{"compound": "SrMnF5", "space_group": "C2/c", "method": "r2SCAN+U", "size of the Mn NMR quadrupolar coupling CQ [MHz]": 47.9, "frequency of the uppermost Mn NQR line [MHz]": 13.6}
{"compound": "Li5Cu(PO4)2", "space_group": "Pm", "method": "DFT (r2SCAN)", "calculated electronic band gap [eV]": 2.46}
{"compound": "SrBeF4", "space_group": "P21/c", "method": "r2SCAN + SOC", "SOC-induced valence-band spin splitting [meV]": 0.00, "valence-band spin-splitting strength αv [eV Å]": 0.00, "conduction-band spin splitting [meV]": 0.00, "coefficient α of the linear-in-k spin splitting in the conduction band [eV Å]": 0.00}
{"compound": "cubic PdLaBa₂O₆", "space_group": "Fm3̄m, #225", "method": "DFT (r2SCAN)", "heat of formation [eV per atom]": -2.30}
{"compound": "cubic terbium dodecaboride", "space_group": "Fm3̄m, #225", "measured": "density = 4.54 g/cm³ (cubic, theoretical density)", "method": "DFT (r2SCAN)", "shear modulus μ [GPa]": 213, "Young's modulus (Y) [GPa]": 486, "Poisson's coefficient ν": 0.14, "density ρ [g/cc]": 4.55, "bulk modulus of elasticity [GPa]": 225, "elastic anisotropy index Aᵁ": 0.20}
{"compound": "monoclinic Au₃Cu₂", "space_group": "C2/m, #12", "method": "DFT (r2SCAN)", "heat of formation [eV per atom]": -0.03}
{"compound": "monoclinic ThCe₂Rb₃S₆", "space_group": "C2/m, #12", "method": "r2SCAN+rVV10", "bare plasma frequency ωpl [eV]": 0.85, "rms band velocity at the Fermi level [×10⁵ m/s]": 1.11, "ρλ [×10⁻¹⁶ Ω m²]": 85.5, "minimum plasma frequency [eV]": 0.46, "highest plasma frequency ωp in any direction [eV]": 1.00, "ρλ along the most favorable axis [×10⁻¹⁶ Ω m²]": 62.6}
{"compound": "triclinic Rb₂IClF₆", "space_group": "P1, #1", "method": "DFT (r2SCAN)", "effective mass of electrons [m_e]": 5.40}
{"compound": "cubic NbMgSrBaO₆", "space_group": "F4̄3m, #216", "method": "DFT (r2SCAN)", "Curie temperature TC [K]": 134, "MFA critical temperature Tc [K]": 183, "Curie–Weiss temperature [K]": 183, "magnon bandwidth [meV]": 901}
{"compound": "hexagonal InY₂RbS₄", "space_group": "P6̄m2, #187", "method": "r2SCAN+rVV10", "in-plane electron effective mass m*ab [m_e]": 0.61}
{"compound": "tetragonal C₂₅H₂₀Cl₄O₈S₄Si", "space_group": "I4̄, #82", "method": "r2SCAN+rVV10", "energy offset between the first and second valence bands [eV]": 0.00}
{"compound": "hexagonal AlNb₄SiC₂", "space_group": "P6̄m2, #187", "method": "DFT (r2SCAN)", "minimum niobium–carbon bond distance d_min [angstrom]": 2.19, "minimum niobium–silicon bond distance d_min [angstrom]": 2.66, "minimum niobium–aluminum bond distance d_min [angstrom]": 2.86}
{"compound": "SrLa2SnC", "space_group": "P4/mmm", "method": "DFT (r2SCAN)", "calculated electronic band gap [eV]": 0.00}
{"compound": "TlInSn2Br6", "space_group": "R3", "method": "r2SCAN+rVV10 shifted to the HSE06 gap", "long-wavelength refractive index": 2.27, "high-frequency dielectric constant": 5.15, "index of refraction n for 589 nm light": 2.42, "long-wavelength birefringence": 0.032, "Δn at 589 nm": 0.026, "Abbe value": 11}
{"compound": "cubic ScAuSr₂O₆", "space_group": "Fm3̄m, #225", "method": "DFT (r2SCAN)", "electron density-of-states effective mass [m_e]": 4.8, "effective density of states for electrons at T = 300 K [cm^-3]": 2.6e+20, "energy separation to the next conduction band [eV]": 0.00, "hole effective mass [m_e]": 2.8, "valence band DOS mass [m_e]": 12, "effective density of states in the valence band at 300 K [cm^-3]": 1e+21}
{"compound": "BaHfSe2S", "space_group": "P4/mmm", "method": "r2SCAN+rVV10", "size of the Hf NMR quadrupolar coupling CQ [MHz]": 1176, "frequency of the uppermost Hf NQR line [MHz]": 252, "electric field gradient (EFG) Vzz at selenium nuclei [×10²¹ V/m²]": 4.24, "selenium electric field gradient (EFG) asymmetry parameter": 0.88, "electric field gradient (EFG) Vzz at sulfur nuclei [×10²¹ V/m²]": 0.47, "sulfur electric field gradient (EFG) asymmetry parameter": 0.00}